Computed values

rhombohedral ordered Ge0.125Si0.875 (R3m, #160)
functional: DFT-r2SCAN
modulus of elasticity in shear: 67 GPa
modulus of elasticity: 163 GPa

trigonal silver thioaluminate (P3m1, #156)
functional: DFT-r2SCAN
modulus of elasticity in shear: 33 GPa
modulus of elasticity: 88 GPa

triclinic Cr3Rh3S8 (P-1, #2)
functional: DFT-r2SCAN
modulus of elasticity in shear: 51 GPa
modulus of elasticity: 131 GPa

orthorhombic ordered InAs0.25P0.75 (Amm2, #38)
functional: DFT-r2SCAN
modulus of elasticity in shear: 33 GPa
modulus of elasticity: 84 GPa

cubic yttrium sesquioxide (Ia-3, #206)
functional: DFT-r2SCAN
modulus of elasticity in shear: 66.1 GPa
modulus of elasticity: 173 GPa
lab value: shear modulus = 66.3 GPa (cubic), Young's modulus = 173 GPa (polycrystal, 293 K)

orthorhombic TiSn2 (Fddd, #70)
functional: DFT-r2SCAN
modulus of elasticity in shear: 38 GPa
modulus of elasticity: 96 GPa

TiGeF6 (Fm-3m)
functional: DFT-r2SCAN
modulus of elasticity in shear: 19 GPa
modulus of elasticity: 51 GPa

SrIn2Bi2 (P63/mmc), no spin
functional: r²SCAN+rVV10
modulus of elasticity in shear: 20 GPa
modulus of elasticity: 50.9 GPa

SnMo6Se8 (R-3)
functional: DFT-PBEsol
modulus of elasticity in shear: 27 GPa
modulus of elasticity: 72 GPa

double perovskite barium nickel tungstate
functional: r²SCAN+U
modulus of elasticity in shear: 77 GPa
modulus of elasticity: 196 GPa

orthorhombic Fe3Pt5 (Ibam, #72)
functional: DFT-r2SCAN
modulus of elasticity in shear: 75 GPa
modulus of elasticity: 203 GPa

quaternary Heusler VFeCoSi
functional: DFT-r2SCAN
modulus of elasticity in shear: 113 GPa
modulus of elasticity: 293 GPa